1. Al6 Re1 (Cmcm), Al vacancy (V_Al), the 8f Al site: LAK + defect scattering theory (remark: not checked against measurements; only the initial slope, as a whole at.% may add far less; may not be converged with the cell's size) isotropic average of the dilute-limit defect resistivity per at.% 40.7 μΩ cm per at.%
2. gaseous TaCl3(OEt)⁻, singlet, anion of: trichloro(ethoxo)tantalum: ωB97X-D3(BJ) vibrational zero-point energy 2.007 eV
3. reaction Al(N(CH3)2)(dmap)* → Al(N(CH3)2)* + dmap* on Al/Ni-terminated NiAl(110), dmap: 1-dimethylamino-2-propoxide: RPBE//rev-vdW-DF2 (remark: this method puts whole depositions too far uphill) reaction energy with each species adsorbed separately 0.95 eV
4. beta-gallium oxide, Ag on the Ga site (Ag_Ga), lowest-energy configuration for each charge state: HSE (remark: the supercell may bias an open shell's anisotropy; not checked against measurements) slope of the defect formation energy versus biaxial strain in the (001) plane (tensile positive) for charge state 0 -118 meV/%, ∂E_form/∂ε for [100] uniaxial loading with free lateral relaxation, tensile strain positive, charge 0 -23 meV/%
5. polar orthorhombic (Pca21) Hf0.5Zr0.5O2 with La on 6.25% of the cation sites and compensating vacancies on 1.56% of the O sites, (001) film at -1% biaxial strain, one quasi-random Hf15Zr15La2O63 cell, single domain, axis 1 the long one and 3 along the polarization as counted from fluorite: LDA (remark: not checked against measurements) elastic stiffness coefficient c11 (Voigt notation) 406 GPa, elastic stiffness coefficient c22 (Voigt notation) 371 GPa, elastic stiffness coefficient c33 (Voigt notation) 381 GPa, elastic stiffness coefficient c23 (Voigt notation) 138 GPa, elastic stiffness coefficient c13 (Voigt notation) 140 GPa, elastic stiffness coefficient c12 (Voigt notation) 174 GPa
6. an extra Sn atom in organosilicate glass (SiCOH) with CH2 as a quarter of its bridges, charge +1, mean over cells' lowest sites: r²SCAN (remark: the glass is a bond-switching model) QB(Sn) 0.85 e, total magnetic moment 1 μ_B
7. OH-terminated amorphous Ta₂O₅ (4.7 OH nm⁻²), surface O atom (bonded to 2 Ta, and to Ti of the adsorbate; 2.6 Å below the adsorbate-free surface's top heavy atom) beside the adsorbed product of the step O-H* + Ti(NMe2)4 → O-Ti(NMe2)3* + HNMe2, surface coverage 0.79 nm⁻²: r2SCAN ΔSCF on r2SCAN+rVV10 geometries (remark: its lab check passed, but had no case like this; one small patch, and a learned potential made the glass; the surface is metastable, as it has a lower form; the product may have lower forms) O 1s core ionization energy (relative to the vacuum level of the surface with no adsorbate, calibrated using one experimental peak) 535.37 eV, O 1s binding energy shift relative to the substrate peak 0.14 eV, O 1s initial-state shift vs. the substrate line 0.16 eV, final-state relaxation term in BE(O 1s) − BE(substrate O 1s) -0.02 eV
8. the aqueous equilibrium [Cu(H2O)6]²⁺ + C5H5N ⇌ [Cu(C5H5N)(H2O)4]²⁺ + 2 H2O, ligand, in any protonation state: pyridine: LC-ωPBE-D3(BJ)/SMD//B3LYP-D4 with no outer waters (remark: the same calculation in ωB97M-V/SMD missed its lab check; the method's mean absolute error on like measurements is 8.8 log units) log10 K_assoc at T = 25 °C 7.2
9. reduced-density amorphous InGaZnO₄ (ρ = 5.24 g cm⁻³), Ga atom (bonded to 4 O at 1.82 to 1.85 Å), quenched sample no. 1, free of defects: HSE06 on r2SCAN geometries (remark: such values missed their lab check; a learned potential made the glass) ⁷¹Ga C_Q 12.4 MHz
10. nitrogen incorporated in place of oxygen in an amorphous oxide of In, Ga and Zn in the atomic ratio 5:1:3: HSE06 (relaxed in HSE06) (remark: a learned potential made the glass; not checked against measurements, and a related check on crystals missed) std. dev. of the charge-state transition level ε(+1/-1) over sites 0.27 eV, std. dev. of the charge-state transition level ε(+1/0) over sites 0.35 eV, std. dev. of the charge-state transition level ε(0/-1) over sites 0.47 eV, standard deviation over sites of the (+1/-1) transition level above the valence band maximum 0.24 eV, standard deviation over sites of the (+1/0) transition level above the valence band maximum 0.31 eV, standard deviation over sites of the (0/-1) transition level above the valence band maximum 0.47 eV
11. aqueous silicon–hydrogen bond oxidation in the Si(SiH₃)₃–H cluster model of Si with HOCl as the oxidizer, concerted oxidation with 3 additional explicit waters, etchant concentration 1 mol L⁻¹: ωB97M-V/C-PCM//B3LYP-D4 (remark: this method missed its lab check; the change with temperature is unreliable; B3LYP-D4 and ωB97M-V disagree, so the saddle may be misplaced) common logarithm of the transition-state theory (TST) rate per bond per second in 1 molar etchant at 80 °C -11.1
12. CsCl-type RuAl(110) with an ordered adlayer of one O atom per primitive surface cell, smallest surface unit cell: r2SCAN + Boltzmann transport (remark: this method missed its lab check on pure metals; the layer's order was imposed; the layer has no moiré or disorder to scatter from) diffuse scattering fraction 1 - p (0 for specular scattering) 0.463, resistivity increase due to surface scattering times film thickness, per surface, for thick films, averaged over the direction of current flow 5.05 μΩ cm nm, excess resistivity × film thickness per surface, thick-film limit, for current flow along [001] 0.49 μΩ cm nm, excess resistivity × film thickness per surface, thick-film limit, for current flow along [11̄0] 9.61 μΩ cm nm
13. bare a-HfO₂, butanethiol adsorbed, 1.19 nm² surface unit cell: HSE06-D3(BJ)//r2SCAN+rVV10 (remark: not checked against measurements; one patch of a glass that a learned potential made) molecular adsorption energy, E(surface + molecule) − E(surface) − E(molecule) -1.81 eV
14. amorphous Si3N4 with 4.3 F and 4.3 NH per nm², etch step (*N)2SiF2 + H2O(g) → (*N)SiF2(OH) + *NH (H2O breaking the Si-N back bond; once the site has reacted with 1 HF), initial bond lengths at one Si site: Si–F 1.58 and 1.58 Å, Si–N 1.73 and 1.74 Å, cell area 1.16 nm²: rev-vdW-DF2//r2SCAN+rVV10 (remark: not checked against measurements; one patch of a glass that a learned potential made; one site of one small amorphous model; the surface is metastable, as it has a lower form) adsorption energy before reaction (negative if bound) -0.47 eV, reaction energy ΔE = E(product) − E(separated reactants), most favorable site found -1.16 eV
15. bare Ru(0001), H2 adsorbed on a full inhibitor layer of HCOOH (bound by HCOOH → CHO2* + ½ H2; 7.6 per nm²), 1.57 nm² cell: optB88-vdW//r2SCAN+rVV10 (remark: r2SCAN+rVV10 missed its lab check on layers' densities and losses) molecular adsorption energy, E(surface + molecule) − E(surface) − E(molecule) -0.18 eV
16. gaseous bis(1-dimethylamino-2-propoxo)nickel (Ni(dmap)2), N atom (bonded to 3 C and Ni; one of 2 alike), isolated gas-phase molecule: HSE06 ΔSCF on r2SCAN+rVV10 geometries (remark: its lab check passed, but lacked some of these elements) N 1s binding energy (referenced to the vacuum level, calibrated to one measured line) 405.57 eV, N 1s binding energy shift relative to N bonded to 3 H in gas-phase NH₃ 0.05 eV